DFT results

Within rev-vdW-DF2, the band of the bend of GeH bonded to three Si (2 modes per cell) at the reacting site after the step H* + H* → H2(g) (with one atom from each of two neighbouring top atoms that aren't dimerised (SiH-H and GeH-H); each site atom also has an outer H) on (2×1) phase of H-covered Si(001) (2.4 nm² surface cell) (remark: not checked against measurements; the product may have lower forms) is found to have an infrared band strength per cell for out-of-plane polarisation of 0.4 km/mol. The band of the bend of NH bonded to three Al (12 modes per cell) on AlN(10-10) surface with each top-layer Al capped by one NH2 and each top-layer N by one H (0.9 nm² surface cell) was studied in DFT-PBEsol (remark: not checked against measurements; rough, from few k-points), where its IIR per cell (in-plane, x + y) equals 2500 km/mol.